First-principles data

* Fr2Ag3I2Br3 (C2/m): r2SCAN calculated E$_g$^dir 2.747 eV
* ordered Ge$_{0.375}$Si$_{0.625}$ (R3m): HISS+SOC calculated E$_g$^dir 1.956 eV
* MgCd2Zn2Te5 (Imm2): r2SCAN+D3(BJ)-ATM+SOC calculated E$_g$^dir 1.345 eV
* Lu$_5$YO$_9$ (P3m1): DD-r2SCANH calculated E$_g$^dir 6.668 eV